DFT results

Crystal	Space group	Theory	Result
KEu2F8	C2/m	DFT-r2SCAN	magnetic moment at the Eu site 5.64 Bohr magnetons
PdF3	P321	DFT-HSE06	computed minimum direct band gap 0.41 eV
Sc4Pt2Ag	R-3m	DFT-r2SCAN	ΔE_f -0.88 eV atom⁻¹
Sr2AlSnSe5	Cmc21	r2SCAN+rVV10	ΔE_f -1.45 eV atom⁻¹
MgIr2Al	Fm-3m	DFT-r2SCAN	bulk modulus B 208 GPa
C16H13NO5	P-1	r2SCAN+rVV10	volume 9.2 A^3/atom
SrCu2OSe	Cmcm	DFT-r2SCAN	Cu quadrupolar coupling magnitude 22.1 MHz; highest Cu NQR frequency 11.2 MHz; electric field gradient V_zz at O 8.17 ×10²¹ V/m²; oxygen electric field gradient (EFG) asymmetry parameter 0.18; O quadrupolar coupling magnitude 5.06 MHz; highest O NQR frequency 1.51 MHz
Zr2TeSe2	C2/c	DFT-r2SCAN	real relative permittivity (n² − k²) at 633 nm 4.1; imaginary permittivity ε″ at 633 nm 6.5
Li3LaTe3	R-3	r2SCAN+rVV10	Te 5p-band center vs. VBM (occupied states) -1.35 eV
Rb3Ba2PaS6	C2/m	r2SCAN+rVV10	computed minimum direct band gap 2.31 eV; computed SOC-corrected band gap 2.19 eV
SrNiZn2	R-3m	DFT-r2SCAN	hyperbolic bandwidth 0.04 eV; interband ε_2 averaged over 800–2500 nm 24
TaPt12Sn3	P4/mmm	DFT-r2SCAN	Sn 5p orbital occupancy per atom 2.5; band center ε_5p − E_F of occupied Sn states -5.67 eV